Within r2SCAN+U+rVV10, KNi4O8 [R-3m] is found to have a ΔEf of -0.9 eV per atom. Within DFT-r2SCAN, NiCoWTaB2 [Pmn2_1] is found to have a ΔEf of -0.5 eV per atom. Within r2SCAN+rVV10, K2HfGeO5 [Cmcm] is found to have a ΔEf of -2.6 eV per atom. Within DFT-PBEsol, BaNi2B2 [Cmcm] is found to have a ΔEf of -0.3 eV per atom. Within r2SCAN+rVV10, Ga6InNi8Nb [Pm-3m] is found to have a ΔEf of -0.3 eV per atom. LiNi6Ga5O16 [C2] was studied in DFT-r2SCAN, where its ΔEf equals -1.6 eV per atom. Within DFT-r2SCAN, Mg2Ti3Se8 [P213] is found to have a ΔEf of -1.3 eV per atom. NaAcMg4Zn12N12 [P1] was studied in r2SCANh, where its ΔEf equals -0.3 eV per atom. HgTe [Pnnm] was studied in r2SCAN+rVV10, where its ΔEf equals -0.2 eV per atom. Experiment gives HgTe (F-43m) a formation enthalpy of -33.89 kJ/mol. Within r2SCAN+rVV10, Al3O4 [P2_1/m] is found to have a ΔEf of -3.1 eV per atom. Ga23Ge2As12P11 [P3m1] was studied in DFT-HSE06, where its ΔEf equals -0.4 eV per atom. Mg2Y2Si2Te [R-3m] was studied in r2SCAN+rVV10, where its ΔEf equals -0.8 eV per atom.